When a surface Hf atom (bonded to 5 O, and to 2 F of the adsorbate; 0.9 Å below the adsorbate-free surface's top heavy atom) beside intact adsorbed MoF6 on bare monoclinic HfO2(001) (coverage 0.95 per nm²) is calculated with r2SCAN ΔSCF on r2SCAN+rVV10 geometries (remark: its lab check passed, but had no case like this; the surface is metastable, as it has a lower form; partly dissociated, with a bond stretched by over 18%; at best metastable, as a reacted form is lower; a bond of the surface opens; less sure for a transition metal in a compound), the Hf 4f7/2 chemical shift referenced to the substrate's own Hf 4f7/2 line is 0.52 eV, the initial-state term of ΔEB(Hf 4f7/2) relative to the substrate line is 0.33 eV and the final-state contribution to the Hf 4f7/2 core-level shift relative to the substrate peak is 0.19 eV.